Simulation summary

aminated monoclinic HfO2(001) slab (bridging NH2: 3.8 nm⁻², bridging OH: 3.8 nm⁻²) with 5.7 HF nm⁻² adsorbed, removal of one surface atom as HfF4(g), 1.05 nm² cell
functional: HSE06//r2SCAN+rVV10
remark: not checked against measurements; a rebuilt layer, which a real surface needn't reach; an upper bound; the starting surface has a lower form
minimum removal energy over the sites sampled, any ligands coming from the surface: 5.14 eV

amorphous SiO2 (densified), reaction Si-O + H2 → Si-H + H-O of one molecule with one Si-O bond, at one 1.65 Å bond picked for a low transition state, with the attacked Si bonded to 4 O, and the leaving O to 2 Si at an angle of 124° to the bond
functional: r2SCAN+rVV10
remark: the glass is a bond-switching model
ZPE correction to the energy of the reactant complex (relative to the isolated molecule and pristine glass): 0.14 eV
ZPE(TS) − ZPE(free gas) − ZPE(empty glass): 0.12 eV
change in zero-point energy on reaction (from the free molecule and the empty glass): 0.27 eV

monoclinic gallium(III) oxide, defect pair of a substitutional silicon impurity at the gallium site and the oxygen self-interstitial, charge +1, at a 4-fold site of Ga and a 3-fold site of O, Cs symmetry, local vibrational mode: the 5th highest of 5, mainly a stretch of Si-O
functional: r²SCAN
remark: may lie within the host's longitudinal optical band
fractional contribution to the mode's kinetic energy from the larger contributor of 2 oxygen atoms 1.63 Å from the defect's silicon: 0.28
proportion of the vibrational mode's kinetic energy carried by an O neighbour 1.63 Å away from the Si of the defect (lesser share of 2 such neighbours): 0.27
fractional contribution of the defect's oxygen atom to the kinetic energy of the mode: 0.24
normalized kinetic energy distribution (KED) weight in the mode for a neighboring O atom 1.64 Å away from the defect's Si: 0.12
fractional contribution of the defect's silicon atom to the kinetic energy of the mode: 0.04

a-GaZnO (Ga:Zn = 1:5), Zn atom (bonded to 4 O; 2.43 Å from the defect) at an O vacancy holding two H (charge +2; as one H on metal and a hydroxyl; the missing O was bonded to 1 Ga and 3 Zn; nearest metals Ga at 1.7 Å, Zn at 2.1 Å, Zn at 2.1 Å, Zn at 2.3 Å and Zn at 3.4 Å)
functional: r²SCAN
remark: such values missed their lab check; a learned potential made the glass
⁶⁷Zn NMR quadrupolar coupling parameter C_Q: 18.0 MHz
quadrupolar asymmetry parameter η_Q: 0.84

cubic gallium(III) phosphide, defect pair of a substitutional nitrogen impurity at the phosphorus site and a gallium monovacancy, charge -2, spin 1/2, about C1 symmetry, nucleus: P with 4 Ga at 2.36 to 2.41 Å, 7.45 Å from the atom with the most spin
functional: PBEsol on HSE06 geometries
remark: the isotropic part lacks core polarization; in a test radical the isotropic part was over 25% off the all-electron value
³¹P Fermi contact hyperfine constant: 28.9 MHz
³¹P anisotropic hyperfine coupling constant b (A∥ = a + 2b): 13.6 MHz

regular Si-Si bond with added H and Cl near the interface of nitrided SiO2 on Si(001), 1.2 Å into the Si from interface 1
functional: r²SCAN
remark: one site in one model; shallow levels aren't counted
Fermi-level-independent charge state within the band gap of Si: 0.00 e

intermediate in the aqueous cleavage of the Ge-Si bond of GeH(SiH3)2-SiH3 (a cluster model of SiGe) by F⁻ with NH4⁺, 3 further explicit waters, etchant at 1 mol/L, its parts already together, direct path with no adduct; at this point: with the bond broken and a new group on the center
functional: ωB97M-V/SMD//B3LYP-D4
partial charge on the central Ge from IAO population analysis: 0.49 e
charge of the departing Si atom in the intrinsic atomic orbital basis: -0.26 e

Si0.5Ge0.5(100)-(2×1), with one Cl on each dimer atom, C atom (in CH3; bonded to 3 H, and to Ge of the surface) of reacted AlMe2(OiPr) (split into C4H10AlClO (with Cl from the slab, with no bond to the surface) and CH3 (on Ge)), coverage 0.82 per nm²
functional: r2SCAN on r2SCAN+rVV10 geometries
remark: one random arrangement of the alloy; other products may be lower
Bader charge on C in the ground state: -0.47 e
QTAIM charge of C in the presence of the core hole, including the hole's charge: -1.24 e
Bader electron gain ΔN of the adsorbate in response to core ionization (overestimates the transferred charge): 0.48